Calculations on Al on C's site in 3C-SiC in F-43m (charge +3, 2 unpaired electrons, Al relaxed off the site, like an interstitial beside a vacancy, no free-carrier scattering, 1e20 defects/cm³) with PBEsol (partly with r2SCAN force constants) + T-matrix and Boltzmann transport (remark: the same calculation in r2SCAN missed its lab check on dopants that give free carriers; the defect's scattering is probably a little low; leaves out scattering by the defect's spin or reorientation; may not be converged in the phonon mesh; from a small supercell, whose images affect the defect strongly) yield a phonon thermal conductivity at 200 K of 209 W/(m K), a phonon thermal conductivity at 400 K of 124 W/(m K) and a phonon thermal conductivity at 600 K of 91.6 W/(m K).